Computed values

Q: What does RPBE give for WC-type TaN with Al substituted on Ta sites at the (10-11) twin boundary (one solute atom per 0.90 nm²) (remark: not checked against measurements)?
A: The segregation energy at the most stable site, relative to a substitutional site in bulk TaN (negative = favorable segregation) is -0.88 eV.